Relaxed structures from a DFT study of interstitial O near the interface of amorphous HfO2 on amorphous In2O3

They can include metastable forms and reference structures, such as a clean host or a free molecule. Learned potentials proposed many of the starting structures, and made any amorphous part.

A periodic cell (Hf40In52O159), relaxed in r2SCAN:
251
Lattice="11 0 0 0 11 0 0 0 26.2338" pbc="T T T"
O 10.889 9.446 0.037
Hf 7.665 8.15 0.172
O 6.016 9.465 0.156
Hf 5.534 5.441 0.301
O 9.513 7.162 0.297
In 1.764 5.599 0.536
In 9.751 0.162 0.557
O 1.146 0.669 0.611
O 10.856 4.539 0.553
O 3.854 6.39 0.634
O 7.648 0.864 0.711
O 2.571 3.662 0.846
O 3.594 10.176 0.99
In 0.737 2.769 1.306
In 5.584 0.311 1.372
In 4.413 8.273 1.444
O 3.746 1.499 1.646
O 2.18 8.614 1.635
O 6.466 7.241 1.676
O 8.613 9.382 1.663
O 9.891 1.882 1.818
In 10.536 8.399 1.937
In 7.922 2.816 2.015
O 5.615 4.597 2.093
O 1.44 7.398 2.075
In 2.226 0.139 2.465
O 6.117 1.957 2.655
In 4.262 3.113 2.761
O 1.14 5.019 2.88
O 8.244 4.692 3.015
O 0.18 10.228 3.114
O 1.372 1.981 3.231
O 5.59 10.138 3.244
In 7.438 9.166 3.335
In 10.156 5.316 3.517
In 6.503 5.932 3.453
O 4.286 7.448 3.451
O 10.03 7.431 3.733
In 2.428 6.452 3.848
In 10.319 1.366 3.858
O 8.291 1.971 4.076
O 3.541 4.499 4.209
O 7.191 7.553 4.509
O 2.7 10.57 4.494
In 6.368 0.939 4.571
O 10.466 3.429 4.593
In 1.586 3.62 4.617
O 4.387 1.989 4.685
In 4.253 9.047 4.865
O 7.894 10.41 4.936
In 0.811 9.614 5.061
O 2.248 8.061 5.292
O 6.442 4.993 5.412
In 8.344 3.57 5.468
O 9.294 5.465 5.641
O 1.339 5.571 5.607
O 10.714 0.484 5.695
In 8.983 7.491 5.656
In 4.834 3.699 5.856
In 3.22 0.875 6.144
O 6.734 2.372 6.227
O 5.106 10.671 6.181
O 1.838 2.553 6.402
O 10.373 8.887 6.464
O 4.629 7.896 6.648
In 9 10.547 6.656
In 10.798 4.954 7.029
In 2.659 6.725 7.025
In 6.049 6.324 7.145
O 7.605 7.864 7.191
O 4.217 5.183 7.266
O 9.67 3.109 7.374
In 0.344 1.582 7.518
O 4.224 2.323 7.489
O 1.894 10.881 7.587
In 6.021 1.344 7.875
In 5.732 9.312 7.895
O 7.416 10.74 8.077
O 1.604 5.022 8.163
O 10.109 6.477 8.301
O 10.134 0.096 8.391
In 2.985 3.598 8.568
O 7.307 5.129 8.592
O 1.713 7.698 8.588
In 0.373 9.258 8.58
O 4.713 10.932 9.012
In 8.287 7.153 9.096
O 5.957 7.619 9.116
In 8.704 3.472 9.307
O 1.516 2.147 9.353
In 2.667 0.324 9.593
O 6.642 2.365 9.6
In 0.72 6.058 9.73
O 9.569 8.851 9.699
O 10.464 4.337 9.93
In 8.631 10.793 9.994
O 4.062 4.162 10.209
In 6.05 4.475 10.177
O 1.35 9.971 10.436
O 9.333 1.797 10.615
O 6.684 9.987 10.838
In 5.587 0.795 10.865
In 0.353 2.876 11.079
O 7.929 7.289 11.19
In 5.688 7.988 11.173
O 3.606 1.107 11.331
O 7.85 4.259 11.286
O 3.573 7.421 11.253
O 1.666 4.732 11.522
O 0.461 7.149 11.458
O 5.741 5.883 11.74
In 9.689 8.265 11.823
In 2 8.598 11.866
In 3.658 5.411 11.968
O 9.037 10.287 12.062
In 8.284 2.583 12.416
O 6.734 1.187 12.502
O 0.966 1.599 12.739
In 7.676 5.843 12.753
O 10.23 3.682 12.854
In 3.048 2.22 13.021
In 0.231 5.508 12.961
O 4.44 3.699 13.126
O 5.833 8.673 13.191
In 7.198 10.254 13.227
O 0.211 9.05 13.293
In 10.488 10.993 13.339
O 9.502 6.788 13.415
O 3.122 9.079 13.553
O 9.271 1.578 14.011
O 7.204 3.508 14.155
O 1.579 3.969 14.229
O 3.978 6.095 14.163
O 3.654 1.017 14.595
Hf 0.123 2.67 14.603
O 6.711 6.036 14.586
O 0.781 6.462 14.749
Hf 4.526 8.105 14.72
O 8.752 9.314 14.679
Hf 5.393 4.335 14.807
In 2.246 10.44 14.828
O 6.896 0.367 15.144
O 0.507 0.562 15.138
Hf 10.439 8.043 15.138
Hf 2.427 5.526 15.529
Hf 7.934 2.225 15.603
O 9.68 3.659 15.638
O 1.194 8.85 15.728
O 6.177 8.444 15.845
O 3.585 3.874 15.931
O 3.864 9.768 16.08
Hf 4.925 0.636 16.192
O 5.897 2.624 16.246
O 9.227 6.553 16.269
O 3.344 7.202 16.334
Hf 7.146 6.852 16.454
Hf 8.081 10.088 16.49
O 9.135 0.852 16.587
O 0.883 2.47 16.603
O 5.695 5.373 16.714
O 10.046 9.395 16.917
Hf 9.393 4.757 17.282
Hf 0.085 0.777 17.399
O 1.737 5.086 17.378
Hf 2.269 8.533 17.391
O 8.034 3.25 17.462
O 6.248 10.736 17.478
O 3.655 1.19 17.614
Hf 2.563 3.146 17.646
O 7.832 8.382 17.764
O 1.514 10.425 17.881
Hf 6.237 3.999 18.005
O 0.656 7.508 18.151
O 7.649 5.626 18.253
O 4.393 3.456 18.558
O 10.603 4.471 18.784
Hf 9.92 8.643 18.836
O 8.472 10.387 18.821
O 1.493 1.689 18.946
O 10.077 1.556 19.041
Hf 6.561 9.675 19.119
O 3.19 9.046 19.183
Hf 2.924 0.159 19.359
Hf 1.195 5.85 19.385
O 5.835 7.834 19.377
O 2.12 3.91 19.637
O 3.134 6.286 19.595
O 9.064 7.195 19.909
O 4.954 10.721 19.902
Hf 0.23 2.938 20.122
O 6.132 4.465 20.091
Hf 7.149 6.4 20.219
O 10.479 9.908 20.291
Hf 8.918 0.597 20.426
Hf 4.076 3.656 20.528
Hf 4.026 7.687 20.518
O 7.178 1.782 20.592
O 0.512 7.446 20.685
O 3.659 1.692 20.777
O 7.157 10.216 21.059
O 0.266 4.926 21.184
O 1.947 10.716 21.178
O 9.555 2.501 21.328
O 8.421 5.137 21.311
Hf 5.598 0.752 21.546
O 5.478 6.653 21.519
Hf 7.433 3.478 21.819
Hf 0.852 9.111 21.795
Hf 9.895 6.545 21.856
O 1.088 2.503 21.968
O 3.188 4.703 21.996
O 7.813 7.58 22.009
O 2.797 8.055 22.073
O 5.355 2.833 22.155
O 9.238 0.139 22.375
O 10.023 8.535 22.682
O 4.249 10.882 22.738
Hf 2.425 1.002 22.814
Hf 8.022 9.552 22.894
Hf 1.294 4.421 23.007
O 6.445 4.754 23.205
O 0.643 6.446 23.221
Hf 10.185 1.794 23.258
Hf 6.479 6.772 23.376
O 6.756 0.285 23.546
O 8.16 2.757 23.509
O 0.695 0.543 23.61
Hf 4.431 4.335 23.62
O 6.145 8.796 23.63
O 2.986 2.75 23.813
O 9.205 6.276 23.926
O 1.214 9.003 23.909
O 10.751 3.642 24.047
O 4.564 6.37 24.01
Hf 2.625 7.246 24.003
O 2.476 5.179 24.502
Hf 4.991 10.248 24.566
Hf 10.48 7.869 24.713
O 3.002 0.289 24.821
O 8.608 9.029 24.81
O 9.331 1.139 25.017
O 3.586 8.754 25.017
Hf 7.369 1.742 25.093
In 9.362 4.731 25.352
O 6.871 6.531 25.436
O 4.942 3.837 25.523
O 5.39 1.099 25.56
O 1.288 7.304 25.641
In 3.468 2.154 25.849
Hf 1.928 9.842 25.813
O 7.784 3.585 26.183

A periodic cell (Hf40In52O159), relaxed in r2SCAN:
251
Lattice="11 0 0 0 11 0 0 0 26.2338" pbc="T T T"
O 7.733 3.703 0.017
O 9.344 7.009 0.156
Hf 7.56 8.125 0.214
O 5.888 9.448 0.177
Hf 5.786 5.327 0.398
In 9.75 0.13 0.617
O 1.019 0.741 0.555
O 10.927 4.473 0.553
O 4.001 6.173 0.616
O 7.69 0.854 0.725
In 1.888 5.462 0.662
O 2.68 3.526 1.014
O 2.912 9.795 1.034
In 0.709 2.73 1.349
In 5.687 0.213 1.403
In 3.768 8.019 1.463
O 3.79 1.234 1.621
O 6.675 6.963 1.633
O 8.681 9.283 1.625
In 10.801 8.222 1.832
O 9.856 1.858 1.91
In 7.894 2.795 2.082
O 1.788 7.3 2.143
O 5.661 4.444 2.187
In 2.134 0.108 2.458
O 6.116 1.865 2.673
In 4.231 2.964 2.753
O 1.116 4.82 2.912
O 0.275 10.057 3.042
O 8.246 4.613 3.148
O 1.352 1.907 3.264
In 7.549 9.133 3.327
O 5.673 10.096 3.293
O 4.361 7.366 3.433
In 6.462 5.903 3.496
In 10.174 5.253 3.559
O 10.115 7.367 3.658
In 10.283 1.367 3.932
In 2.418 6.348 3.897
O 8.259 1.928 4.135
O 3.541 4.421 4.212
O 7.241 7.528 4.494
O 2.733 10.493 4.491
In 6.373 0.87 4.603
O 4.375 1.929 4.692
O 10.462 3.375 4.699
In 1.591 3.545 4.652
In 4.316 8.988 4.839
O 7.968 10.364 4.938
In 0.849 9.516 5.023
O 2.308 7.991 5.314
O 6.43 4.981 5.449
In 8.308 3.574 5.469
O 1.338 5.513 5.627
In 9.014 7.462 5.638
O 10.763 0.396 5.682
O 9.308 5.446 5.671
In 4.827 3.655 5.858
In 3.228 0.802 6.147
O 6.708 2.366 6.236
O 5.146 10.64 6.188
O 1.853 2.489 6.425
O 10.42 8.821 6.451
O 4.674 7.865 6.642
In 9.038 10.475 6.67
In 2.677 6.684 7.044
In 10.799 4.903 7.056
In 6.064 6.294 7.169
O 7.639 7.846 7.192
O 4.222 5.145 7.28
O 9.67 3.061 7.401
In 0.352 1.54 7.525
O 4.22 2.274 7.497
O 1.911 10.834 7.607
In 6.03 1.315 7.879
In 5.768 9.28 7.889
O 7.443 10.721 8.08
O 1.612 4.984 8.177
O 10.136 6.453 8.316
O 10.158 0.051 8.391
In 2.996 3.56 8.575
O 7.32 5.106 8.599
O 1.747 7.662 8.613
In 0.407 9.22 8.587
O 4.733 10.893 9.016
In 8.312 7.127 9.098
O 5.976 7.591 9.121
In 8.708 3.442 9.311
O 1.522 2.115 9.363
In 2.684 0.296 9.592
O 6.648 2.343 9.602
In 0.737 6.03 9.745
O 9.59 8.828 9.702
O 10.466 4.318 9.932
In 8.649 10.77 9.992
O 4.068 4.139 10.218
In 6.055 4.457 10.18
O 1.361 9.953 10.443
O 9.343 1.773 10.62
O 6.703 9.964 10.845
In 5.603 0.769 10.856
In 0.356 2.862 11.078
O 7.941 7.268 11.192
In 5.705 7.969 11.176
O 3.623 1.083 11.324
O 7.856 4.242 11.282
O 3.586 7.415 11.266
O 1.672 4.719 11.524
O 0.472 7.137 11.468
O 5.75 5.864 11.747
In 9.696 8.255 11.824
In 2.006 8.587 11.872
In 3.663 5.405 11.964
O 9.045 10.28 12.06
In 8.283 2.57 12.41
O 6.73 1.179 12.5
O 0.977 1.604 12.745
O 10.228 3.68 12.849
In 7.69 5.82 12.756
In 3.06 2.21 12.992
In 0.238 5.503 12.969
O 4.424 3.704 13.134
O 5.826 8.672 13.191
In 7.199 10.247 13.221
O 0.207 9.055 13.294
In 10.484 10.999 13.342
O 9.505 6.784 13.421
O 3.118 9.097 13.555
O 9.267 1.585 14.011
O 7.196 3.527 14.14
O 1.555 4.004 14.243
O 3.983 6.106 14.172
O 3.649 1.035 14.589
Hf 0.118 2.684 14.602
O 6.722 6.048 14.586
O 0.789 6.494 14.743
Hf 4.518 8.122 14.721
O 8.737 9.324 14.668
Hf 5.383 4.358 14.804
In 2.239 10.464 14.822
O 6.887 0.389 15.136
O 0.499 0.582 15.14
Hf 10.439 8.056 15.128
Hf 2.421 5.549 15.533
Hf 7.924 2.249 15.595
O 9.671 3.677 15.633
O 1.188 8.879 15.723
O 6.167 8.464 15.846
O 3.572 3.895 15.938
O 3.854 9.794 16.081
Hf 4.912 0.663 16.187
O 5.885 2.649 16.237
O 9.232 6.573 16.274
O 3.332 7.228 16.337
Hf 7.144 6.871 16.441
Hf 8.073 10.116 16.472
O 9.124 0.878 16.584
O 0.871 2.491 16.607
O 5.681 5.4 16.706
O 10.04 9.425 16.889
Hf 9.39 4.773 17.282
Hf 0.068 0.809 17.405
O 1.71 5.104 17.375
Hf 2.26 8.571 17.382
O 8.022 3.273 17.453
O 6.243 10.768 17.466
O 3.639 1.219 17.612
Hf 2.549 3.172 17.651
O 7.838 8.416 17.756
O 1.502 10.464 17.879
Hf 6.221 4.022 17.995
O 0.649 7.538 18.139
O 7.641 5.649 18.226
O 4.376 3.488 18.559
O 10.586 4.496 18.805
Hf 9.893 8.662 18.79
O 8.469 10.43 18.814
O 10.063 1.608 19.049
O 1.477 1.724 18.958
Hf 6.559 9.726 19.108
O 3.18 9.1 19.172
O 5.829 7.886 19.338
Hf 2.904 0.207 19.364
Hf 1.183 5.872 19.374
O 2.104 3.943 19.648
O 3.13 6.307 19.554
O 9.068 7.2 19.873
O 4.951 10.788 19.88
O 6.118 4.501 20.064
Hf 0.221 2.972 20.151
Hf 7.135 6.43 20.177
O 10.482 9.931 20.235
Hf 8.925 0.644 20.433
Hf 4.066 3.741 20.53
Hf 4.021 7.717 20.465
O 7.198 1.849 20.592
O 0.505 7.445 20.67
O 3.644 1.763 20.77
O 7.166 10.294 21.044
O 0.265 4.939 21.218
O 1.914 10.79 21.206
O 8.407 5.152 21.259
O 9.568 2.522 21.365
O 5.455 6.661 21.447
Hf 5.593 0.837 21.502
Hf 0.806 9.144 21.72
Hf 7.435 3.522 21.847
Hf 9.88 6.538 21.81
O 7.764 7.616 21.935
O 1.056 2.5 22.025
O 3.149 4.759 22.011
O 2.762 8.143 21.975
O 5.343 2.897 22.142
O 9.32 0.151 22.376
O 9.954 8.541 22.594
O 4.267 10.999 22.714
Hf 2.466 1.1 22.818
Hf 8.014 9.587 22.85
Hf 1.288 4.461 23.076
O 6.428 4.809 23.19
Hf 10.214 1.816 23.31
O 0.646 6.485 23.264
Hf 6.447 6.833 23.318
O 6.801 0.354 23.54
O 8.188 2.796 23.532
Hf 4.418 4.424 23.636
O 6.142 8.867 23.551
O 0.803 0.57 23.806
O 2.95 2.867 23.831
O 9.16 6.268 23.825
O 4.502 6.475 23.842
O 1.065 8.969 23.829
Hf 2.64 7.331 23.884
O 10.73 3.682 24.078
Hf 5.051 10.32 24.522
O 2.457 5.281 24.587
Hf 10.303 7.891 24.638
O 3.547 8.983 24.712
O 3.131 0.459 24.836
O 8.539 9.014 24.776
O 9.351 1.15 25.049
Hf 7.407 1.781 25.112
O 6.775 6.589 25.345
In 9.387 4.86 25.438
O 4.997 3.85 25.491
Hf 1.768 10.089 25.488
O 5.478 1.124 25.611
O 1.966 7.803 25.827
In 3.59 2.21 25.878
O 0.717 7.06 26.039
O 10.859 9.427 26.219

A periodic cell (Hf40In52O159), relaxed in r2SCAN:
251
Lattice="11 0 0 0 11 0 0 0 26.2338" pbc="T T T"
O 10.889 9.478 0.008
O 4.118 6.975 0.15
Hf 7.711 8.135 0.185
O 5.914 9.508 0.202
O 9.518 7.173 0.284
O 10.831 4.492 0.441
Hf 5.617 5.443 0.38
In 9.805 0.207 0.612
O 1.04 0.789 0.579
O 7.723 0.904 0.71
In 1.578 5.646 0.674
O 2.623 3.572 0.984
O 3.71 5.889 1.079
O 2.821 9.661 1.131
In 5.755 0.359 1.357
In 0.705 2.827 1.391
O 3.799 1.249 1.594
In 4.499 8.479 1.618
O 6.512 7.182 1.684
O 8.641 9.371 1.657
O 9.856 1.94 1.904
In 10.666 8.359 1.919
In 7.897 2.883 2.06
O 5.719 4.484 2.134
O 1.402 7.258 2.134
In 2.123 0.131 2.456
O 6.114 1.933 2.693
In 4.189 3.033 2.693
O 1.004 4.751 2.856
O 8.268 4.707 3.093
O 5.555 9.983 3.068
O 0.18 10.19 3.091
O 1.351 1.927 3.292
In 7.489 9.12 3.333
In 6.505 5.911 3.49
O 4.256 7.456 3.464
In 10.165 5.355 3.631
O 9.922 7.474 3.746
In 2.37 6.429 3.766
In 10.276 1.415 3.922
O 8.247 1.992 4.127
O 3.501 4.483 4.148
O 2.671 10.537 4.509
In 6.343 0.947 4.612
In 1.57 3.588 4.64
O 7.102 7.567 4.555
O 4.34 1.979 4.657
O 10.437 3.421 4.759
In 4.208 9.01 4.908
O 7.846 10.411 4.921
In 0.777 9.576 5.048
O 2.217 8.028 5.295
O 6.404 4.99 5.444
In 8.293 3.583 5.514
O 1.262 5.569 5.537
O 10.688 0.456 5.703
O 9.227 5.484 5.687
In 8.923 7.505 5.682
In 4.782 3.696 5.82
In 3.189 0.852 6.136
O 5.094 10.656 6.134
O 6.68 2.38 6.247
O 1.822 2.539 6.429
O 10.34 8.883 6.475
O 4.591 7.895 6.694
In 8.969 10.542 6.655
In 10.756 4.918 7.012
In 2.601 6.711 6.995
O 4.155 5.172 7.231
In 5.998 6.314 7.18
O 7.56 7.882 7.219
O 9.625 3.087 7.421
In 0.316 1.573 7.531
O 4.195 2.31 7.473
O 1.871 10.874 7.604
In 5.992 1.359 7.904
In 5.727 9.305 7.909
O 1.56 5.01 8.126
O 7.391 10.753 8.069
O 10.073 6.447 8.298
O 10.108 0.088 8.396
In 2.958 3.595 8.545
O 7.274 5.12 8.6
O 1.68 7.684 8.578
In 0.362 9.263 8.582
O 4.697 10.926 9.009
In 8.267 7.141 9.103
O 5.932 7.603 9.133
In 8.694 3.473 9.336
O 1.499 2.146 9.358
In 2.653 0.326 9.601
O 6.617 2.356 9.633
In 0.693 6.055 9.711
O 9.558 8.84 9.699
O 10.452 4.341 9.963
In 8.619 10.785 9.999
O 4.038 4.184 10.179
In 6.032 4.458 10.194
O 1.342 9.965 10.443
O 9.326 1.787 10.627
O 6.68 9.979 10.823
In 5.575 0.777 10.885
In 0.353 2.872 11.088
O 7.922 7.282 11.196
In 5.683 7.977 11.184
O 3.597 1.11 11.338
O 7.841 4.246 11.293
O 3.57 7.418 11.261
O 0.461 7.141 11.449
O 1.666 4.721 11.524
O 5.737 5.871 11.75
In 9.69 8.256 11.82
In 1.996 8.591 11.871
In 3.65 5.406 11.963
O 9.037 10.275 12.066
In 8.282 2.569 12.424
O 6.734 1.168 12.512
O 0.967 1.588 12.738
In 7.683 5.832 12.752
O 10.232 3.673 12.863
In 3.045 2.227 13.037
In 0.231 5.5 12.951
O 4.452 3.694 13.114
O 5.837 8.673 13.194
In 7.209 10.243 13.243
O 0.215 9.042 13.292
In 10.499 10.989 13.329
O 9.508 6.781 13.411
O 3.129 9.077 13.555
O 9.277 1.567 14.013
O 7.214 3.508 14.153
O 1.598 3.946 14.224
O 3.988 6.087 14.163
O 3.663 1.016 14.602
Hf 0.13 2.659 14.606
O 6.724 6.036 14.581
O 0.796 6.452 14.735
Hf 4.531 8.1 14.724
O 8.758 9.301 14.685
Hf 5.401 4.337 14.8
In 2.256 10.437 14.833
O 6.91 0.365 15.149
O 0.513 0.552 15.135
Hf 10.457 8.038 15.134
Hf 2.437 5.519 15.524
Hf 7.946 2.226 15.605
O 9.694 3.658 15.638
O 1.215 8.838 15.728
O 6.181 8.44 15.846
O 3.6 3.87 15.926
O 3.875 9.764 16.085
Hf 4.939 0.634 16.195
O 5.91 2.622 16.244
O 9.251 6.555 16.265
O 3.354 7.193 16.334
Hf 7.164 6.854 16.443
Hf 8.101 10.094 16.49
O 9.149 0.857 16.588
O 0.899 2.456 16.603
O 5.71 5.376 16.704
O 10.073 9.412 16.908
Hf 9.412 4.757 17.281
Hf 0.098 0.768 17.401
O 1.742 5.072 17.367
Hf 2.291 8.533 17.395
O 8.052 3.251 17.46
O 6.265 10.736 17.479
O 3.676 1.185 17.625
Hf 2.578 3.136 17.645
O 7.86 8.387 17.755
O 1.542 10.427 17.874
Hf 6.254 4.003 17.993
O 0.673 7.502 18.135
O 7.667 5.632 18.234
O 4.411 3.462 18.545
O 10.617 4.464 18.787
Hf 9.939 8.636 18.814
O 8.498 10.393 18.819
O 10.095 1.565 19.041
O 1.51 1.682 18.953
Hf 6.586 9.683 19.12
O 3.192 9.054 19.204
Hf 2.938 0.162 19.372
Hf 1.218 5.839 19.371
O 5.85 7.849 19.358
O 2.142 3.904 19.629
O 3.155 6.292 19.565
O 9.082 7.197 19.897
O 4.983 10.732 19.905
Hf 0.253 2.937 20.131
O 6.161 4.464 20.073
Hf 7.166 6.407 20.197
O 10.519 9.902 20.258
Hf 8.962 0.598 20.43
Hf 4.113 3.671 20.517
Hf 4.039 7.678 20.521
O 7.23 1.801 20.595
O 0.527 7.423 20.659
O 3.685 1.71 20.775
O 7.205 10.24 21.057
O 0.302 4.913 21.183
O 1.953 10.742 21.212
O 9.597 2.489 21.35
O 8.448 5.135 21.281
Hf 5.645 0.784 21.526
O 5.513 6.649 21.477
Hf 7.473 3.494 21.828
Hf 9.92 6.531 21.836
Hf 0.876 9.09 21.754
O 1.107 2.462 21.984
O 3.212 4.717 21.963
O 7.821 7.591 21.987
O 5.398 2.856 22.141
O 2.794 8.06 22.057
O 9.341 0.121 22.38
O 10.03 8.516 22.646
O 4.281 10.947 22.727
Hf 2.49 1.063 22.814
Hf 8.071 9.549 22.875
Hf 1.349 4.449 23.019
O 6.481 4.785 23.198
O 0.665 6.448 23.217
Hf 10.264 1.778 23.28
Hf 6.494 6.805 23.365
O 6.816 0.343 23.511
O 8.254 2.84 23.543
Hf 4.453 4.408 23.605
O 6.181 8.844 23.617
O 0.829 0.573 23.802
O 3.015 2.823 23.792
O 9.219 6.264 23.895
O 4.562 6.45 23.857
O 1.158 9.002 23.859
O 10.801 3.639 24.011
Hf 2.644 7.298 24.05
O 2.535 5.219 24.504
Hf 5.044 10.309 24.527
Hf 10.487 7.847 24.702
O 8.599 9.007 24.796
O 3.138 0.444 24.871
O 3.531 8.965 24.853
O 9.378 1.141 25.021
Hf 7.434 1.77 25.078
In 9.335 4.667 25.247
O 6.886 6.549 25.416
O 4.966 3.918 25.515
O 5.481 1.161 25.56
O 1.278 7.299 25.64
Hf 1.809 10.082 25.575
In 3.537 2.252 25.864
O 7.748 3.628 26.202

A periodic cell (Hf40In52O159, charge +1, net moment 1 μB), relaxed in r2SCAN:
251
Lattice="11 0 0 0 11 0 0 0 26.2338" pbc="T T T"
O 7.641 3.785 0.01
O 10.944 9.48 0.012
Hf 5.972 5.097 0.229
Hf 7.773 8.195 0.204
O 5.941 9.541 0.211
O 9.574 7.228 0.309
O 10.758 4.466 0.441
O 4.524 6.82 0.356
In 9.818 0.204 0.583
O 1.09 0.785 0.577
O 7.706 1.022 0.702
In 1.471 5.666 0.73
O 3.79 5.759 0.69
O 2.593 3.634 0.936
O 2.905 9.659 1.163
In 5.759 0.421 1.363
In 0.712 2.822 1.392
O 3.79 1.301 1.588
O 8.72 9.503 1.634
In 4.616 8.549 1.692
O 9.885 1.907 1.893
O 6.698 7.46 1.854
In 10.693 8.402 1.953
In 7.953 2.843 2.1
O 5.619 4.642 2.113
O 1.451 7.286 2.149
In 2.154 0.136 2.476
O 6.096 2.032 2.681
In 4.169 3.078 2.697
O 0.968 4.781 2.833
O 8.218 4.728 3.026
O 5.614 10.061 3.09
O 0.238 10.19 3.137
O 1.371 1.943 3.288
In 7.549 9.072 3.314
In 6.485 5.98 3.503
O 4.287 7.434 3.462
In 10.111 5.355 3.61
O 9.82 7.478 3.689
In 2.358 6.447 3.816
In 10.29 1.378 3.918
O 8.254 1.97 4.111
O 3.469 4.5 4.146
O 2.724 10.531 4.508
In 6.345 0.922 4.588
O 4.342 1.991 4.643
In 1.539 3.602 4.647
O 7.059 7.602 4.645
O 10.409 3.413 4.694
In 4.257 8.999 4.943
O 7.895 10.404 4.892
In 0.84 9.62 5.122
O 2.255 8.031 5.322
O 6.416 4.981 5.429
In 8.302 3.56 5.529
O 1.24 5.58 5.538
O 10.701 0.462 5.713
O 9.234 5.481 5.674
In 8.92 7.507 5.699
In 4.795 3.694 5.814
In 3.212 0.865 6.131
O 5.124 10.664 6.132
O 6.687 2.361 6.225
O 1.82 2.543 6.423
O 10.359 8.873 6.468
O 4.612 7.896 6.724
In 8.975 10.53 6.651
In 10.75 4.936 7.041
In 2.624 6.71 7.026
O 4.172 5.172 7.221
In 6.022 6.31 7.173
O 7.582 7.887 7.257
O 9.626 3.085 7.394
In 0.327 1.565 7.537
O 4.207 2.313 7.464
O 1.881 10.858 7.565
In 6.001 1.345 7.886
In 5.758 9.289 7.948
O 1.579 5.015 8.121
O 7.405 10.75 8.07
O 10.091 6.469 8.314
O 10.119 0.071 8.392
In 2.964 3.586 8.542
O 7.289 5.108 8.589
O 1.696 7.681 8.6
In 0.347 9.232 8.597
O 4.702 10.917 8.991
In 8.272 7.123 9.13
O 5.938 7.569 9.151
O 1.514 2.127 9.349
In 8.69 3.449 9.324
In 2.658 0.299 9.579
O 6.624 2.349 9.614
In 0.716 6.038 9.73
O 9.555 8.833 9.718
O 10.471 4.309 9.9
In 8.625 10.776 9.999
O 4.045 4.173 10.176
In 6.039 4.458 10.186
O 1.343 9.957 10.438
O 9.333 1.775 10.621
O 6.68 9.964 10.803
In 5.584 0.765 10.866
In 0.354 2.866 11.076
O 7.923 7.269 11.217
In 5.687 7.958 11.198
O 3.604 1.083 11.318
O 7.854 4.24 11.276
O 3.572 7.405 11.27
O 1.659 4.721 11.506
O 0.457 7.137 11.457
O 5.741 5.849 11.762
In 9.686 8.252 11.835
In 1.998 8.584 11.87
In 3.65 5.392 11.959
O 9.031 10.274 12.073
In 8.281 2.562 12.412
O 6.73 1.164 12.501
O 0.976 1.593 12.735
O 10.232 3.671 12.843
In 7.692 5.807 12.763
In 3.061 2.195 13.009
In 0.235 5.497 12.96
O 4.435 3.686 13.118
O 5.836 8.676 13.198
In 7.206 10.244 13.243
O 0.213 9.046 13.294
In 10.501 10.994 13.321
O 9.511 6.774 13.425
O 3.124 9.07 13.557
O 9.277 1.571 14.008
O 7.212 3.52 14.136
O 1.578 3.972 14.227
O 3.993 6.083 14.167
O 3.665 1.009 14.595
Hf 0.13 2.665 14.598
O 6.726 6.042 14.586
O 0.8 6.469 14.736
Hf 4.531 8.099 14.724
O 8.752 9.296 14.694
Hf 5.394 4.342 14.794
In 2.253 10.435 14.829
O 6.907 0.372 15.146
O 0.511 0.556 15.133
Hf 10.455 8.038 15.13
Hf 2.434 5.524 15.52
Hf 7.944 2.237 15.593
O 9.691 3.669 15.626
O 1.206 8.845 15.732
O 3.592 3.87 15.924
O 6.176 8.443 15.857
O 3.87 9.767 16.087
Hf 4.939 0.635 16.186
O 5.91 2.631 16.236
O 9.254 6.566 16.276
O 3.353 7.196 16.334
Hf 7.162 6.859 16.442
Hf 8.099 10.103 16.487
O 9.14 0.87 16.587
O 0.889 2.459 16.602
O 5.707 5.381 16.704
O 10.076 9.444 16.922
Hf 9.415 4.762 17.274
Hf 0.089 0.762 17.392
O 1.738 5.077 17.367
Hf 2.29 8.536 17.386
O 8.052 3.26 17.451
O 6.263 10.735 17.476
O 3.672 1.192 17.616
Hf 2.574 3.136 17.63
O 7.865 8.395 17.762
O 1.544 10.43 17.872
Hf 6.256 4.01 17.988
O 0.67 7.508 18.14
O 7.665 5.637 18.242
O 4.412 3.464 18.536
O 10.613 4.468 18.788
Hf 9.932 8.638 18.809
O 8.487 10.403 18.83
O 1.502 1.679 18.949
O 10.086 1.566 19.046
Hf 6.586 9.684 19.115
O 3.198 9.048 19.2
Hf 2.935 0.163 19.347
Hf 1.22 5.838 19.359
O 5.858 7.843 19.377
O 2.137 3.9 19.623
O 3.165 6.273 19.566
O 9.087 7.192 19.907
O 4.98 10.745 19.882
Hf 0.246 2.937 20.119
O 6.16 4.471 20.083
Hf 7.169 6.408 20.205
O 10.514 9.899 20.26
Hf 8.95 0.607 20.429
Hf 4.109 3.676 20.497
Hf 4.046 7.671 20.505
O 7.226 1.812 20.611
O 0.541 7.422 20.666
O 3.692 1.71 20.775
O 7.185 10.247 21.068
O 0.297 4.913 21.182
O 1.965 10.737 21.197
O 8.438 5.142 21.311
O 9.581 2.503 21.366
Hf 5.623 0.791 21.497
O 5.512 6.652 21.52
Hf 0.875 9.098 21.741
Hf 7.47 3.502 21.844
Hf 9.931 6.537 21.833
O 3.215 4.728 21.946
O 1.106 2.456 21.964
O 7.828 7.598 22
O 2.809 8.061 22.046
O 5.395 2.875 22.144
O 9.335 0.128 22.376
O 10.046 8.521 22.65
O 4.306 10.933 22.729
Hf 2.489 1.042 22.794
Hf 8.091 9.544 22.872
Hf 1.353 4.43 22.992
O 0.673 6.441 23.219
Hf 10.276 1.767 23.27
O 6.482 4.789 23.261
Hf 6.511 6.811 23.389
O 6.846 0.347 23.54
O 8.256 2.914 23.605
Hf 4.435 4.404 23.579
O 6.218 8.84 23.658
O 0.815 0.563 23.758
O 2.993 2.809 23.777
O 9.232 6.28 23.9
O 1.19 8.993 23.86
O 10.827 3.619 24.011
O 4.585 6.446 23.958
Hf 2.638 7.278 23.991
O 2.556 5.211 24.457
Hf 5.037 10.277 24.541
Hf 10.514 7.862 24.708
O 3.12 0.396 24.846
O 8.658 9.058 24.8
O 3.561 8.886 24.904
O 9.361 1.158 25.018
Hf 7.392 1.726 25.025
In 9.339 4.635 25.174
O 5.003 3.747 25.434
O 6.982 6.57 25.465
O 5.449 1.113 25.554
O 1.328 7.292 25.643
Hf 1.858 10.018 25.617
In 3.467 2.215 25.85
